Calculated properties

the gas-phase reaction Ti(C5Me5)(OH)3 → Ti(C5Me5)(OH)2 + OH
functional: ωB97M(2)//PBE0-D3(BJ)
remark: not checked against measurements
DH_298 (bond dissociation enthalpy): 418.2 kJ/mol

gas-phase reaction WF2Cl4 → WF2Cl3 + Cl
functional: r2SCAN-D4//PBE0-D3(BJ)
DH_298 (bond dissociation enthalpy): 270.0 kJ/mol

gas-phase reaction ScCp2(OEt) → ScCp2 + OEt
functional: ωB97M-V//PBE0-D3(BJ)
remark: not checked against measurements; unsure, as CCSD(T) disagrees
DH_298 (bond dissociation enthalpy): 429.6 kJ/mol
Gibbs free energy of reaction at 298 K and 1 bar: 371 kJ/mol
Gibbs free energy of reaction at 500 K and 1 bar: 330 kJ/mol
Gibbs free energy of reaction at 700 K and 1 bar: 290 kJ/mol

gas-phase reaction ReCp(CO)2(N2) → ReCp(CO)(N2) + CO
functional: r2SCAN-D4//PBE0-D3(BJ)
remark: not checked against measurements; a ground state's spin is unsure
DH_298 (bond dissociation enthalpy): 302.8 kJ/mol

gas-phase reaction BH2(NH2) → BH(NH2) + H
functional: PBE0-D3(BJ)
remark: not checked against measurements
DH_298 (bond dissociation enthalpy): 425.9 kJ/mol
reaction entropy at 298 K and 1 bar: 122 J/(mol K)

gas-phase reaction SiF3(NHEt) → SiF3 + NHEt
functional: ωB97M-V//PBE0-D3(BJ)
remark: not checked against measurements
DH_298 (bond dissociation enthalpy): 473.6 kJ/mol
Gibbs free energy of reaction at 298 K and 1 bar: 423 kJ/mol
Gibbs free energy of reaction at 500 K and 1 bar: 386 kJ/mol
Gibbs free energy of reaction at 700 K and 1 bar: 350 kJ/mol

the gas-phase reaction SeMe2 → SeMe + Me
functional: PBE0-D3(BJ)
DH_298 (bond dissociation enthalpy): 257.8 kJ/mol
reaction entropy at 298 K and 1 bar: 149 J/(mol K)

the gas-phase reaction BiH2(OtBu) → BiH2 + OtBu
functional: r2SCAN-D4//PBE0-D3(BJ)
remark: not checked against measurements
DH_298 (bond dissociation enthalpy): 214.0 kJ/mol

gas-phase reaction Pd(iPr-fmd)2 → Pd(iPr-fmd) + iPr-fmd, iPr-fmd: N,N'-diisopropylformamidinato
functional: PBE0-D3(BJ)
remark: not checked against measurements
DH_298 (bond dissociation enthalpy): 320.1 kJ/mol
reaction entropy at 298 K and 1 bar: 242 J/(mol K)

gas-phase reaction SbMe2(NiPr2) → SbMe2 + NiPr2
functional: CCSD(T)//PBE0-D3(BJ)
remark: not checked against measurements
DH_298 (bond dissociation enthalpy): 219.3 kJ/mol

gas-phase reaction ScCl3(py) → ScCl3 + pyridine, py: pyridine
functional: ωB97M-V//PBE0-D3(BJ)
remark: not checked against measurements
DH_298 (bond dissociation enthalpy): 165.9 kJ/mol
Gibbs free energy of reaction at 298 K and 1 bar: 124 kJ/mol
Gibbs free energy of reaction at 500 K and 1 bar: 93 kJ/mol
Gibbs free energy of reaction at 700 K and 1 bar: 62 kJ/mol

gas-phase reaction Si(allyl)(OMe)3 → Si(OMe)3 + allyl
functional: PBE0-D3(BJ)
remark: not checked against measurements
DH_298 (bond dissociation enthalpy): 318.8 kJ/mol
reaction entropy at 298 K and 1 bar: 180 J/(mol K)

gas-phase reaction InH2(SiMe3) → InH2 + SiMe3
functional: CCSD(T)//PBE0-D3(BJ)
remark: not checked against measurements
DH_298 (bond dissociation enthalpy): 261.7 kJ/mol

gas-phase reaction Fe(CO)4(OH2) → Fe(CO)4 + H2O
functional: ωB97M(2)//PBE0-D3(BJ)
remark: this method missed its lab check; far from the other functionals; a ground state's spin is unsure
DH_298 (bond dissociation enthalpy): 106.6 kJ/mol

the gas-phase reaction SbCl2(OtBu) → SbCl2 + OtBu
functional: PBE0-D3(BJ)
remark: not checked against measurements
DH_298 (bond dissociation enthalpy): 289.0 kJ/mol
reaction entropy at 298 K and 1 bar: 184 J/(mol K)

gas-phase reaction SbH2(SMe) → SbH2 + SMe
functional: ωB97M(2)//PBE0-D3(BJ)
remark: not checked against measurements
DH_298 (bond dissociation enthalpy): 234.9 kJ/mol